Compound; Space group; Functional; Remark; Result
Ca3ZnAl; Cmcm, #63; r2SCAN; -; "ωp,mid/ωp,max (principal values) 0.99; planar-surface αs 34 %; −ε1/ε2 at 1550 nm 0.83; spectral reflectance at 1550 nm 78 %; variation of reflectance R with polarisation at 1550 nm 5 points"
ScTe; P63/mmc; r²SCAN+rVV10; -; "ωp,mid/ωp,max (principal values) 1; planar-surface αs 50 %; visible light transmission (VLT) at 200 nm film thickness 1 %; −ε1/ε2 at 555 nm 0.00; spectral reflectance at 555 nm 20 %; variation of reflectance R with polarisation at 555 nm 10 points"
LiPd2PtB; P-62m; r2SCAN; -; "ωp,mid/ωp,max (principal values) 0.54; planar-surface αs 39 %; visible light transmission (VLT) at 10 nm film thickness 28 %; −ε1/ε2 at 633 nm 0.332; spectral reflectance at 633 nm 59 %; variation of reflectance R with polarisation at 633 nm 8 points"
ZrTaN; P4/nmm, #129; r2SCAN; -; "ωp,mid/ωp,max (principal values) 1; planar-surface αs 41 %; visible light transmission (VLT) at 200 nm film thickness 0.00 %; −ε1/ε2 at 555 nm 0.32; spectral reflectance at 555 nm 54 %; variation of reflectance R with polarisation at 555 nm 7 points"
Y4C5; Pbam, #55; r2SCAN; -; "ωp,mid/ωp,max (principal values) 0.88; planar-surface αs 60 %; visible light transmission (VLT) at 10 nm film thickness 52 %; −ε1/ε2 at 633 nm 0.00; spectral reflectance at 633 nm 32 %; variation of reflectance R with polarisation at 633 nm 4 points"
Y3Ir2In3; P-62m, #189; r2SCAN; -; "ωp,mid/ωp,max (principal values) 0.72; planar-surface αs 36 %; visible light transmission (VLT) at 10 nm film thickness 28 %; −ε1/ε2 at 633 nm 0.36; spectral reflectance at 633 nm 59 %; variation of reflectance R with polarisation at 633 nm 2 points"
Nb8Mo; Fmmm; r²SCAN+rVV10; -; "ωp,mid/ωp,max (principal values) 0.96; planar-surface αs 31 %; visible light transmission (VLT) at 10 nm film thickness 19 %; −ε1/ε2 at 633 nm 0.13; spectral reflectance at 633 nm 58 %; variation of reflectance R with polarisation at 633 nm 0 points"
Hf6C5; C2/m, #12; r²SCAN+rVV10; -; "ωp,mid/ωp,max (principal values) 0.92; planar-surface αs 53 %; visible light transmission (VLT) at 10 nm film thickness 30 %; −ε1/ε2 at 633 nm 0.00; spectral reflectance at 633 nm 43 %; variation of reflectance R with polarisation at 633 nm 3 points"
LaFe2Ge2; I4/mmm, #139; r2SCAN; -; "ωp,mid/ωp,max (principal values) 0.90; planar-surface αs 49 %; visible light transmission (VLT) at 10 nm film thickness 31 %; −ε1/ε2 at 633 nm 0.00; spectral reflectance at 633 nm 45 %; variation of reflectance R with polarisation at 633 nm 2 points"
NdAu6Si2; P4/mmm, #123; r2SCAN; -; "ωp,mid/ωp,max (principal values) 0.94; planar-surface αs 36 %; visible light transmission (VLT) at 10 nm film thickness 30 %; −ε1/ε2 at 633 nm 0.43; spectral reflectance at 633 nm 58 %; variation of reflectance R with polarisation at 633 nm 9 points"
Zr5VSb2; I4/mcm, #140; r2SCAN; -; "ωp,mid/ωp,max (principal values) 0.50; planar-surface αs 44 %; visible light transmission (VLT) at 10 nm film thickness 25 %; −ε1/ε2 at 633 nm 0.00; spectral reflectance at 633 nm 54 %; variation of reflectance R with polarisation at 633 nm 2 points"
TbCoSi3; I4mm, #107; r2SCAN; -; "ωp,mid/ωp,max (principal values) 1; planar-surface αs 43 %; visible light transmission (VLT) at 200 nm film thickness 0.00 %; −ε1/ε2 at 555 nm 0.00; spectral reflectance at 555 nm 55 %; variation of reflectance R with polarisation at 555 nm 5 points"
Cu4Al; P213, #198; r2SCAN; -; "ωp,mid/ωp,max (principal values) 1; planar-surface αs 31 %; visible light transmission (VLT) at 200 nm film thickness 0.00 %; −ε1/ε2 at 555 nm 0.58; spectral reflectance at 555 nm 64 %; variation of reflectance R with polarisation at 555 nm 0 points"
Zr8C3N2; C2/m, #12; r2SCAN; -; "ωp,mid/ωp,max (principal values) 0.86; planar-surface αs 48 %; visible light transmission (VLT) at 10 nm film thickness 31 %; −ε1/ε2 at 633 nm 0.05; spectral reflectance at 633 nm 53 %; variation of reflectance R with polarisation at 633 nm 2 points"
rhombohedral MoB2; -; r2SCAN; -; "ωp,mid/ωp,max (principal values) 0.75; planar-surface αs 43 %; visible light transmission (VLT) at 10 nm film thickness 28 %; −ε1/ε2 at 633 nm 0.03; spectral reflectance at 633 nm 49 %; variation of reflectance R with polarisation at 633 nm 19 points"
Sc4As3S; Cmmm, #65; r2SCAN; -; "ωp,mid/ωp,max (principal values) 0.99; planar-surface αs 61 %; visible light transmission (VLT) at 10 nm film thickness 39 %; −ε1/ε2 at 633 nm 0.00; spectral reflectance at 633 nm 34 %; variation of reflectance R with polarisation at 633 nm 1 points"
MnPd2As; Fm-3m, #225; r2SCAN; -; "ωp,mid/ωp,max (principal values) 1; planar-surface αs 46 %; visible light transmission (VLT) at 10 nm film thickness 25 %; −ε1/ε2 at 633 nm 0.00; spectral reflectance at 633 nm 48 %; variation of reflectance R with polarisation at 633 nm 0 points"
chalcopyrite CdSnSb2; -; r²SCAN+rVV10; only rough, in a semimetal; ωp,mid/ωp,max (principal values) 0.85
Ba7Bi3O2; I4/mmm; r2SCAN; -; "ωp,mid/ωp,max (principal values) 1; planar-surface αs 70 %; visible light transmission (VLT) at 10 nm film thickness 47 %; −ε1/ε2 at 633 nm 0.00; spectral reflectance at 633 nm 30 %; variation of reflectance R with polarisation at 633 nm 3 points"
Mo5B3; I4/mcm, #140; r2SCAN; -; "ωp,mid/ωp,max (principal values) 0.90; planar-surface αs 33 %; visible light transmission (VLT) at 10 nm film thickness 26 %; −ε1/ε2 at 350 nm 0.00; spectral reflectance at 350 nm 50 %; variation of reflectance R with polarisation at 350 nm 2 points"
Ti2InN; P63/mmc, #194; r²SCAN+rVV10; -; "ωp,mid/ωp,max (principal values) 1; planar-surface αs 46 %; visible light transmission (VLT) at 10 nm film thickness 20 %; −ε1/ε2 at 633 nm 0.00; spectral reflectance at 633 nm 54 %; variation of reflectance R with polarisation at 633 nm 7 points"
La2Ni2In; P4/mbm, #127; r2SCAN; -; "ωp,mid/ωp,max (principal values) 0.82; planar-surface αs 39 %; visible light transmission (VLT) at 10 nm film thickness 23.5 %; −ε1/ε2 at 555 nm 0.24; spectral reflectance at 555 nm 57 %; variation of reflectance R with polarisation at 555 nm 7 points"
W7Mo; Im-3m; r2SCAN; -; "ωp,mid/ωp,max (principal values) 1; planar-surface αs 38 %; visible light transmission (VLT) at 200 nm film thickness 0.00 %; −ε1/ε2 at 555 nm 0.00; spectral reflectance at 555 nm 56 %; variation of reflectance R with polarisation at 555 nm 0 points"
Ca2TlPb5; Pbam, #55; r²SCAN+rVV10; -; "ωp,mid/ωp,max (principal values) 1; planar-surface αs 19 %; visible light transmission (VLT) at 10 nm film thickness 22 %; −ε1/ε2 at 1550 nm 0.20; spectral reflectance at 1550 nm 79 %; variation of reflectance R with polarisation at 1550 nm 3 points"
NaLi6Cu6; Immm, #71; r2SCAN; -; "ωp,mid/ωp,max (principal values) 0.98; planar-surface αs 24 %; −ε1/ε2 at 1064 nm 1.89; spectral reflectance at 1064 nm 83 %; variation of reflectance R with polarisation at 1064 nm 15 points"
Sc4Pt3Ga; Im-3m, #229; r2SCAN; -; "ωp,mid/ωp,max (principal values) 1; planar-surface αs 40 %; visible light transmission (VLT) at 10 nm film thickness 48 %; −ε1/ε2 at 633 nm 0.52; spectral reflectance at 633 nm 53 %; variation of reflectance R with polarisation at 633 nm 0 points"
La3ZnCl3; Pm-3m, #221; r2SCAN; only rough, in a semimetal; ωp,mid/ωp,max (principal values) 1
Ca9Bi3N2; P-3m1, #164; r2SCAN; -; "ωp,mid/ωp,max (principal values) 1; planar-surface αs 68 %; visible light transmission (VLT) at 10 nm film thickness 70 %; −ε1/ε2 at 633 nm 0.00; spectral reflectance at 633 nm 21 %; variation of reflectance R with polarisation at 633 nm 0 points"
Cu5As2; Ibam; r²SCAN+rVV10; -; "ωp,mid/ωp,max (principal values) 0.98; planar-surface αs 44 %; visible light transmission (VLT) at 10 nm film thickness 22 %; −ε1/ε2 at 633 nm 0.00; spectral reflectance at 633 nm 44 %; variation of reflectance R with polarisation at 633 nm 10 points"
La3GeN; Pm-3m; r2SCAN; -; "ωp,mid/ωp,max (principal values) 1; planar-surface αs 50 %; visible light transmission (VLT) at 10 nm film thickness 28 %; −ε1/ε2 at 633 nm 0.00; spectral reflectance at 633 nm 43 %; variation of reflectance R with polarisation at 633 nm 0 points"
Y2ScTe4; C2/m, #12; r2SCAN; only rough, in a semimetal; ωp,mid/ωp,max (principal values) 0.55
LuSi2; Cmcm, #63; r2SCAN; -; "ωp,mid/ωp,max (principal values) 0.96; planar-surface αs 42 %; visible light transmission (VLT) at 10 nm film thickness 30.7 %; −ε1/ε2 at 555 nm 0.00; spectral reflectance at 555 nm 48 %; variation of reflectance R with polarisation at 555 nm 7 points"